Computed values

Compound & Symmetry & System & Method & Average DOS within approximately ±0.4 eV of the Fermi level [states/eV per atom] \\
\hline
cubic YAg & Pm$\bar{3}$m, #221 & neutral Y-site vacancy, 32-atom cell & r²SCAN & 0.702 \\